DFT results

formula & space group & theory & result \\
\hline
tetragonal HgNa4I4 & No. 87 & r2SCAN+rVV10 shifted to the HSE06 gap & real part of the refractive index at 589 nm with the electric field perpendicular to c 1.93; n (E ∥ c, λ = 589 nm) 1.91 \\
rhombohedral Zn16AuSc2 & No. 160 & r²SCAN & Sc 3d electron count per atom (filled states) 2.3; occupied Sc 3d band center relative to the Fermi level -1.60 eV; Au 5d electron count per atom (filled states) 9.8; occupied Au 5d band center relative to the Fermi level -5.17 eV; Zn 3d electron count per atom (filled states) 10; occupied Zn 3d band center relative to the Fermi level -7.86 eV \\
BiMgIn2O6 & R3 & r2SCAN shifted to the HSE06 gap & real part of the refractive index at 589 nm with the electric field perpendicular to c 2.32; n (E ∥ c, λ = 589 nm) 1.88 \\
orthorhombic platinum ditelluride & No. 63 & r2SCAN+rVV10 & worst-axis resistivity scaling figure of merit ρ_0 × λ 72.8 ×10⁻¹⁶ Ω m² \\
monoclinic CuIrRh6 & No. 12 & r²SCAN & real relative permittivity (n² − k²) at 633 nm -36; ε″(633 nm) 32 \\
SrNi2Rh & R-3m & r²SCAN & ħω_p 3.06 eV; √⟨v_F²⟩ 1.90 ×10⁵ m/s; resistivity–mean free path product (ρλ) 17.4 ×10⁻¹⁶ Ω m²; minimum unscreened plasma frequency 1.51 eV; maximum plasma frequency 3.59 eV; electrical resistivity times electron mean free path (ρ·λ) for transport along the best axis 12.3 ×10⁻¹⁶ Ω m² \\
tetragonal IrNbSr & No. 129 & r²SCAN & Nb 4d electron count per atom (filled states) 4.4; occupied Nb 4d band center relative to the Fermi level -2.66 eV; Ir 5d electron count per atom (filled states) 8.0; occupied Ir 5d band center relative to the Fermi level -3.24 eV \\
monoclinic Mg7Sc3 & No. 12 & r²SCAN & calculated electronic band gap 0.00 eV \\
tetragonal Pd5YSi & No. 123 & r²SCAN & Y 4d electron count per atom (filled states) 2.0; occupied Y 4d band center relative to the Fermi level -2.90 eV; Pd 4d electron count per atom (filled states) 9.3; occupied Pd 4d band center relative to the Fermi level -3.18 eV; Si 3p electron count per atom (filled states) 2.7; occupied Si 3p band center relative to the Fermi level -4.28 eV \\
monoclinic NiMgF5 & No. 14 & r2SCAN+U & abs(C_Q) for Ni 41.6 MHz; highest pure quadrupole resonance frequency of nickel 20.8 MHz \\
hexagonal TiHf3 & No. 194 & r²SCAN & incompressibility 111 GPa \\
TaFeRuGe & F-43m & r²SCAN & small-sphere absorption in water over the 400–700 nm range 6.8 μm²/μm³; small-sphere absorption in water over the 700–1350 nm range 4.0 μm²/μm³ \\